| Compound | Space group | Theory | ΔH_f [eV per atom] |
|---|---|---|---|
| La4PdTe3 | P2/c | r²SCAN+rVV10 | -1.54 |
| La2CuZn3 | Pmm2 | r2SCAN | -0.32 |
| Na3Pd3In2 | P-62m | r2SCAN | -0.37 |
| La3Rh4P4 | Immm | r2SCAN | -1.34 |
| La4TcCl5 | C2/m | r²SCAN+rVV10 | -1.92 |
| ScHfZr2N4 | P2/m | r2SCAN | -2.02 |
| HfF4·3H2O | P2_1/c | r²SCAN+rVV10 | -2.17 |
| FeCoSi2 | P2_1 | r2SCAN | -0.40 |
| BaInAl | Pnma | r2SCAN | -0.46 |
| Sc6OsO12 | R-3 | r2SCAN | -3.27 |
| TiNi4Pt | P6/mmm | r2SCAN | -0.34 |
| SrEuCl4 | P4/mmm | r²SCAN+rVV10 | -2.87 |
| ZrZnInAl | Pmmm | r2SCAN | -0.41 |
| Cs3Sr(BO3)2 | P-3m1 | r2SCAN | -2.33 |
| ordered Cs0.5K0.5CaBi | P4mm | r²SCAN+rVV10 | -0.89 |
| LaCrTiO6 | P-31c | r²SCAN+U | -2.85 |